We ran DFT-r2SCAN on orthorhombic Ag₂SrSiS₄ (I222) and found that its isochoric specific heat at 298 K is 0.391 J/(g K).
When trigonal ScSiTe₃ (P3̄1m) is calculated with HSE06+SOC, the undoped Seebeck coefficient (600 K) is 139 μV/K and the undoped Seebeck coefficient (900 K) is 83 μV/K.
We ran HSE06+SOC on holes in rhombohedral Rb₂SrSe₂O₈ (R3̄m) (remark: The holes are so heavy that they may hop rather than move in bands, which the calculation assumes) and found that its Seebeck coefficient at 900 K (doping 1e+18 per cm³) is 912 μV/K, its Seebeck coefficient at 900 K (doping 1e+19 per cm³) is 713 μV/K, its Seebeck coefficient at 900 K (doping 1e+20 per cm³) is 515 μV/K and its Seebeck coefficient at 900 K (doping 1e+21 per cm³) is 317 μV/K.
We ran HSE06+SOC on electrons in NaLi3Si6 (Pnma) and found that its Seebeck coefficient at 300 K (doping 1e+18 per cm³) is -588 μV/K, its Seebeck coefficient at 300 K (doping 1e+19 per cm³) is -391 μV/K, its Seebeck coefficient at 300 K (doping 1e+20 per cm³) is -198 μV/K and its Seebeck coefficient at 300 K (doping 1e+21 per cm³) is -42 μV/K.
We ran r2SCAN+rVV10 and r2SCAN on rhombohedral Cd₄TeSe₃ (R3m) and found that its mean longitudinal polar phonon is 24 meV.
We ran PBEsol+SOC on hexagonal Au₂Th (P6/mmm) and found that its plasma energy is 4.5 eV, its root mean square Fermi speed is 0.57 ×10⁶ m/s, its coupling weighted logarithmic mean phonon energy is 7.8 meV, its coupling weighted root mean square phonon energy is 9.4 meV, its lambda times mean square phonon energy is 33 meV² and its phonon energy below which half of lambda lies is 9.2 meV.
We ran DFT-r2SCAN on Pr(SO4)(OH) (P21/c) (at 300 K) and found that its median free path (heat carriers) is 17 nm, its median speed (heat carriers) is 2.9 km/s and its median lifetime (heat carriers) is 5.3 ps.
When tetragonal MnEuSbF (P4/nmm) is calculated with DFT-r2SCAN, the mean phonon frequency is 148 cm-1, the Debye temperature of the mean phonon frequency is 283 K, the widest phonon gap is 9 cm-1, the zero point energy is 27.4 meV/atom and the isochoric specific heat at 298 K is 0.273 J/(g K).
We ran HSE06+SOC on holes in hexagonal potassium strontium carbonate fluoride (P6̄m2) and found that its Seebeck coefficient at 600 K (doping 1e+18 per cm³) is 721 μV/K, its Seebeck coefficient at 600 K (doping 1e+19 per cm³) is 522 μV/K, its Seebeck coefficient at 600 K (doping 1e+20 per cm³) is 324 μV/K and its Seebeck coefficient at 600 K (doping 1e+21 per cm³) is 129 μV/K.
When merwinite (tricalcium magnesium disilicate) is calculated with DFT-r2SCAN, the strongest infrared line is 927 cm-1, the strongest infrared line's intensity is 787 km/mol, the total infrared intensity is 9301 km/mol and the highest polar longitudinal frequency is 1075 cm-1.
When holes in monoclinic GaCa₂GeP (P2₁/m) is calculated with HSE06+SOC, the highest power factor over relaxation time (300 K) is 4.1 ×10¹⁰ W/(m K² s), the highest power factor over relaxation time (600 K) is 11 ×10¹⁰ W/(m K² s) and the highest power factor over relaxation time (900 K) is 18 ×10¹⁰ W/(m K² s).
We ran DFT-r2SCAN on tetragonal Mn₂YGe₂ (I4/mmm) and found that its rms displacement at 298 K (Y, c) is 0.090 Å, its rms displacement at 298 K (Y, perpendicular to c) is 0.083 Å, its rms displacement at 298 K (Mn, c) is 0.083 Å, its rms displacement at 298 K (Mn, perpendicular to c) is 0.084 Å, its rms displacement at 298 K (Ge, c) is 0.080 Å and its rms displacement at 298 K (Ge, perpendicular to c) is 0.082 Å.